Computed values

r2SCAN ΔSCF on r2SCAN+rVV10 geometries predicts that an N atom (in C3H8N; bonded to 2 C, and to Si of the surface) of the adsorbed product of the step Si-H* + Hf(NEtMe)4 → Si-NEtMe* + HfH(NEtMe)3 on H-terminated Si(100)-(2×1) (one H per dimer atom) (coverage 0.85 per nm²) (remark: not checked against measurements; the product may have lower forms) has a N 1s core-level shift relative to N bonded to 2 C and one Hf in gas-phase Hf(NEtMe)4 of -0.06 eV, an initial-state contribution to the N 1s core-level shift relative to N bonded to 2 C and Hf in gas-phase Hf(NEtMe)4 of 1.20 eV and a N 1s core-level shift (final-state part only) vs. N bonded to 2 C and Hf in gas-phase tetrakis(ethylmethylamino)hafnium of -1.26 eV.
HSE06 ΔSCF gives an N atom (bonded to 4 Ga at 1.91 to 2.08 Å; 2.3 Å from the defect's centre; 3.3 Å into the GaN from the interface at the N face (000-1) of GaN) at interstitial H (charge -1; 2.0 Å into the GaN from the interface at the N face (000-1) of GaN) in a stack of SiO2 on the polar faces of GaN (remark: atoms' shifts narrowly missed their lab check; one small model of the interface) a defect-induced shift in the N 1s binding energy of the same atom of -0.81 eV.
HSE06 ΔSCF on r2SCAN geometries predicts that a N-site vacancy in β-silicon nitride [P6₃/m] (charge -1, on the N site with 3 Si at 1.73 to 1.74 Å, atom: N with 3 Si at 1.68 to 1.73 Å, 3.1 Å from the defect) (remark: such values missed their lab check) has a N 1s XPS chemical shift vs. the equivalent site in the defect-free crystal of -1.09 eV and a N 1s core-level binding energy shift relative to the average over N sites in the perfect crystal of -0.99 eV.
PBEsol ΔSCF on r2SCAN geometries gives Na on Al's site in wurtzite AlN [P63mc] (charge -2, atom: N with 3 Al at 1.80 to 1.81 Å and 1 Na at 2.17 Å, 2.2 Å from the defect) (remark: such values missed their lab check) a N 1s binding energy shift with respect to the pristine bulk of -2.19 eV.
HSE06 ΔSCF on r2SCAN+rVV10 geometries predicts that an N atom (bonded to N and C; accepting an H bond from O) of intact adsorbed benzotriazole on hydroxylated monoclinic HfO2(-111), with 2.3 terminal OH and 2.3 bridging OH per nm² (coverage 0.76 per nm²) (remark: not checked against measurements) has a core-level N 1s binding-energy shift (relative to N bonded to N and C in gaseous benzotriazole) of -0.28 eV.
HSE06 ΔSCF on r2SCAN+rVV10 geometries gives an N atom (in a molecule with no bond to the surface; bonded to 2 C and Sn) of intact adsorbed Sn(NMe2)4 on SiO₂(101) (α-cristobalite, single SiOH: 4.9 nm⁻²) (coverage 0.61 per nm²) (remark: not checked against measurements) a shift in N 1s binding energy from that of N bonded to 2 C and Sn in tetrakis(dimethylamido)tin(IV) vapour of 0.90 eV.
r2SCAN ΔSCF on r2SCAN+rVV10 geometries predicts that an N atom (bonded to H and 2 Si) of intact adsorbed SiMe3(NHSiMe3) on (2×2)-O_hcp/Ru(0001) at θ_O = 0.25 (coverage 0.99 per nm²) (remark: not checked against measurements) has a core-level N 1s binding-energy shift (relative to N bonded to H and 2 Si in gaseous SiMe3(NHSiMe3), after adding the adsorbate-free surface's work function) of -0.39 eV, an initial-state part of the N 1s shift (relative to N bonded to H and 2 Si in gaseous SiMe3(NHSiMe3), after adding the adsorbate-free surface's work function) of 1.20 eV and a final-state (screening) part of the N 1s shift (relative to N bonded to H and 2 Si in gaseous SiMe3(NHSiMe3), after adding the adsorbate-free surface's work function) of -1.59 eV.
r2SCAN ΔSCF on r2SCAN+rVV10 geometries predicts that an N atom (bonded to 2 H and C, and to Cu of the surface) of intact adsorbed BuNH2 on Cu(111) (clean surface) (coverage 1.14 per nm²) (remark: not checked against measurements) has a core-level N 1s binding-energy shift (relative to N bonded to 2 H and C in gaseous BuNH2, after adding the adsorbate-free surface's work function) of -0.13 eV, an initial-state part of the N 1s shift (relative to N bonded to 2 H and C in gaseous BuNH2, after adding the adsorbate-free surface's work function) of 2.78 eV and a final-state (screening) part of the N 1s shift (relative to N bonded to 2 H and C in gaseous BuNH2, after adding the adsorbate-free surface's work function) of -2.91 eV.
RPBE ΔSCF on r2SCAN+rVV10 geometries gives an N atom (in N2; bonded to N) of reacted N2O (split into N2 (on Ru) and O (on Al and Ru)) on clean RuAl(110) (coverage 1.00 per nm²) (remark: not checked against measurements; other products may be lower) a core-level N 1s binding-energy shift (relative to N bonded to N and O in gaseous N2O, after adding the adsorbate-free surface's work function) of -9.12 eV.
r2SCAN ΔSCF on r2SCAN+rVV10 geometries gives an N atom (in C6H18N3Sn; bonded to 2 C and Sn, and to Ir of the surface; one of 2 alike) of reacted Sn(NMe2)4 (split into C6H18N3Sn (on Ir) and C2H6N (on Ir)) on Ir(111) (clean surface) (coverage 0.98 per nm²) (remark: not checked against measurements; other products may be lower) a Fermi-referenced nitrogen 1s binding energy plus the adsorbate-free surface's work function, minus the 1s binding energy of nitrogen bonded to 2 C and Sn in gaseous Sn(NMe2)4 of 0.72 eV, a N 1s initial-state CLS (vs. N bonded to 2 C and Sn in gas-phase TDMASn, adsorbate-free surface work function added) of 3.18 eV and a final-state (screening) part of the N 1s shift (relative to N bonded to 2 C and Sn in gaseous Sn(NMe2)4, after adding the adsorbate-free surface's work function) of -2.46 eV.
PBEsol ΔSCF on r2SCAN geometries predicts that N in an interstitial position in monoclinic ordered Hf₀.₅Zr₀.₅O₂ [Pc] (polar orthorhombic phase, Hf and Zr in alternate (001) planes, charge -1, on the O site with 2 Zr at 2.04 to 2.16 Å and 1 Hf at 2.13 Å, atom: N with 1 O at 1.48 Å, 2 Zr at 2.09 to 2.19 Å and 1 Hf at 2.15 Å, part of the defect) (remark: such values missed their lab check) has a N 1s XPS chemical shift vs. N on the O site (q = -1) of 2.16 eV.
PBEsol ΔSCF on HSE06 geometries predicts that an N atom (bonded to 1 Si at 1.82 Å and 3 Ga at 1.94 to 1.95 Å; 0.7 Å into the Al0.25Ga0.75N from the interface at the N face (000-1) of Al0.25Ga0.75N) in a stack of SiO2 on the polar faces of Al0.25Ga0.75N (remark: atoms' shifts narrowly missed their lab check; one small model of the interface) has a N 1s CLS vs. mean BE inside Al₀.₂₅Ga₀.₇₅N of 0.37 eV, a ΔEB(N 1s, initial state) relative to the Al₀.₂₅Ga₀.₇₅N interior mean of 0.10 eV and a N 1s binding-energy shift due to final-state effects (reference: average line inside the Al₀.₂₅Ga₀.₇₅N) of 0.27 eV.
PBEsol ΔSCF on HSE06 geometries gives an N atom (bonded to 2 Si at 1.71 to 1.73 Å and 1 Al at 1.89 Å; 0.2 Å into the amorphous Al2O3 from the interface) in a stack of Al₂O₃ on Si₃N₄ (both amorphous) (remark: atoms' shifts narrowly missed their lab check; one small model of the interface; the band offset between the layers probably has the wrong sign) a N 1s BE shift (reference: mean peak position inside the amorphous Si₃N₄ film) of -0.37 eV, a N 1s binding-energy shift in the initial-state approximation, referenced to the mean line inside the amorphous Si₃N₄ layer of -0.30 eV and a final-state part of the N 1s CLS (vs. a-Si₃N₄ interior mean) of -0.07 eV.
PBEsol ΔSCF on HSE06 geometries gives an N atom (bonded to 3 Si at 1.72 to 1.75 Å; 3.2 Å from the defect's centre; 3.3 Å into the amorphous Si3N4 from the interface at the Ga face (0001) of GaN) at an N vacancy (charge +1; 3.7 Å into the amorphous Si3N4 from the interface at the Ga face (0001) of GaN) in a stack of GaN capped with Si₃N₄ on its polar surfaces (remark: atoms' shifts narrowly missed their lab check; one small model of the interface; includes a wider rearrangement of the stack) a defect-induced shift in the N 1s binding energy of the same atom of -0.05 eV, a ΔEB^initial(N 1s) vs. the same atom without the defect of 0.13 eV and a contribution of final-state screening to the nitrogen 1s XPS shift compared with the same atom without the defect of -0.18 eV.
HSE06 ΔSCF gives an N atom (bonded to 1 Al at 1.86 Å and 3 Ga at 1.96 to 1.99 Å; 2.4 Å from the defect's centre; 4.1 Å into the Al0.25Ga0.75N from the interface at the N face (000-1) of GaN) at interstitial H (charge -1; 5.4 Å into the Al0.25Ga0.75N from the interface at the N face (000-1) of GaN) in a stack of pseudomorphic Al₀.₂₅Ga₀.₇₅N/GaN(0001) (remark: atoms' shifts narrowly missed their lab check; one small model of the interface; the alloy is an ordered stand-in; includes this model's interface dipole) a ΔBE(N 1s) vs. the interior average of defect-free GaN of -0.70 eV.
r2SCAN ΔSCF on r2SCAN+rVV10 geometries predicts that an N atom (bonded to 2 C and Si, and to In of the surface) of intact adsorbed SiH3(NiPr2) on clean amorphous InGaZnO₄ (coverage 0.86 per nm²) (remark: not checked against measurements; one small patch, and a learned potential made the glass; partly dissociated, with a bond stretched by over 18%; at best metastable, as a reacted form is lower; a bond of the surface opens) has a N 1s core-level shift with respect to gaseous SiH₃(NiPr₂) (its N bound to 2 C and Si) of 0.98 eV, an initial-state part of the N 1s shift (relative to N bonded to 2 C and Si in gaseous SiH3(NiPr2)) of 2.57 eV and a final-state (screening) part of the N 1s shift (relative to N bonded to 2 C and Si in gaseous SiH3(NiPr2)) of -1.59 eV.
HSE06 ΔSCF on r2SCAN geometries predicts that P on Si's site next to interstitial H in Si2N2O [Cmc21] (charge 0, atom: N with 1 P at 1.69 Å and 2 Si at 1.73 to 1.76 Å, 1.7 Å from the defect) (remark: such values missed their lab check) has a N 1s binding energy shift with respect to the pristine bulk of 0.28 eV.
r2SCAN ΔSCF predicts that N on C's site next to interstitial F in 4H-SiC [P63mc] (4H polytype, charge 0, on the C site with 4 Si at 1.89 Å, atom: N with 4 Si at 1.82 to 2.02 Å and 1 F at 2.21 Å, part of the defect) (remark: such values missed their lab check) has a N 1s XPS chemical shift vs. N on the C site (q = +1) of -0.98 eV, a N 1s initial-state CLS vs. N_C (q = +1) of -1.00 eV and a N 1s XPS shift due to final-state effects (referenced to nitrogen substituting for carbon in the +1 charge state) of 0.02 eV.
PBEsol ΔSCF on r2SCAN+rVV10 geometries gives an N atom (in C5H16NSi2; bonded to H and 2 Si, and to W of the surface) of reacted SiMe3(NHSiMe3) (split into C5H16NSi2 (on W) and CH3 (on W)) on W(110) (clean surface) (coverage 0.88 per nm²) (remark: not checked against measurements; other products may be lower) a core-level N 1s binding-energy shift (relative to N bonded to H and 2 Si in gaseous SiMe3(NHSiMe3), after adding the adsorbate-free surface's work function) of 0.09 eV.
HSE06 ΔSCF predicts that an N atom (bonded to 1 H at 1.01 Å and 3 Ga at 1.96 to 1.97 Å; bonded to the added H; 1.3 Å into the GaN from the interface at the N face (000-1) of GaN) at interstitial H (charge +1; 2.3 Å into the GaN from the interface at the N face (000-1) of GaN) in a stack of GaN(0001)–Al₂O₃ interface structure (remark: atoms' shifts narrowly missed their lab check; one small model of the interface; the glass has partly ordered) has a ΔBE(N 1s) vs. the interior average of defect-free GaN of 0.89 eV.
r2SCAN ΔSCF gives an N atom (bonded to 5 Ti at 2.04 to 2.17 Å; 4.0 Å from the defect's centre; in the electrode's outer plane) at La on Al's site (3.6 Å into the amorphous Al2O3 from the electrode's outer plane) in a stack of sandwich of non-crystalline Al₂O₃ between TiN(001) slabs (oxygen content raised by 5.2 atoms per nm²) (remark: atoms' shifts narrowly missed their lab check; one small model of the interface; the stack has a lower, rebuilt form; includes a wider rearrangement of the stack; atoms move off their sites) a defect-induced shift in the N 1s binding energy of the same atom of -0.12 eV.
r2SCAN ΔSCF on r2SCAN+rVV10 geometries gives an N atom (in H9NSi3; bonded to 3 Si, and to Mg of the surface) of reacted trisilylamine (rearranged) on clean MgO(100) (coverage 0.71 per nm²) (remark: not checked against measurements; other products may be lower) a nitrogen 1s core-electron binding energy shift (ΔCEBE) from N bonded to 3 Si in gaseous SiH₃(NSi₂H₆) of -2.55 eV, an initial-state part of BE(N 1s) − BE(1s of N bonded to 3 Si in SiH₃(NSi₂H₆) gas) of -1.41 eV and a screening contribution to the N 1s binding energy shift with respect to N bound to 3 Si atoms in gaseous SiH₃(NSi₂H₆) of -1.14 eV.